Calculated properties

* ScBr3 [R-3, no. 148], 2D slab, 3 layers: HSE12 EA 3.5 eV
* InTi8 [I4/mmm, no. 139], (001) slab, 7.8 Å film: vdW-DF-C09 density of states within about 0.2 eV of the Fermi energy 1.439 states/eV per atom
* L12 Rh3Ta, point defect Bi_Ta, 1 in 8: r2SCAN+rVV10 energy of substitution 2.6 eV
* Ni12Sn3Sb [P4/mmm]: PBEsol elastic tensor component C33 286.2 GPa, elastic tensor component C44 106.0 GPa, Poisson's ratio from the Hill-averaged bulk and shear moduli 0.296
* CuPt2Co [P4/mmm, no. 123], (110) slab, 7.6 Å film: r2SCAN magnetization M 0.7 μ_B/atom
* ordered Zr2Al0.75In0.25 [Imm2, no. 44]: MACE-MPA-0 (machine-learned potential) bulk modulus B0 106 GPa
* InAgBaP2 [C2/m, no. 12], point defect V_Ba×, 30-atom cell, from the pure elements: LDA (remark: doubtful: it includes the strain energy of another functional's geometry) energy of formation 4.0 eV
* Al6AuBa [P4/mmm, no. 123], point defect Au_Al× (5-fold site), 32-atom cell, from the pure elements: WC (remark: doubtful: it includes the strain energy of another functional's geometry) energy of formation -1.2 eV
* Cr3Ta4 [Cmmm, no. 65], vanadium dopant on a Ta site (15-fold site), 1 in 16: HSE06 energy of substitution 0.6 eV
* Ir2La3 [R-3, no. 148]: PBEsol density of states within about 0.4 eV of the Fermi energy 0.796 states/eV per atom
* zinc-blende GaSb [F-43m, no. 216], point defect Ca_Ga, 1 in 16: r2SCAN cell parameter a 6.191 Å, average bond length at the dopant site (4 nearest neighbors) 2.967 Å, atomic volume change ΔΩ/Ω0 2.929 %
* SnZnAu2Sr [I-4m2, no. 119], point defect Cu_Zn, 1 in 5: r2SCAN density of states within about 0.4 eV of the Fermi energy 0.420 states/eV per atom